| compound | symmetry | functional | binding energy of the exciton by the Wannier-Mott model [eV] | radius of the exciton by the Wannier-Mott model [Å] |
|---|---|---|---|---|
| N2SnSr | I-42d | the Wannier-Mott model (on r²SCAN's masses and permittivity) | 0.074 | 16.6 |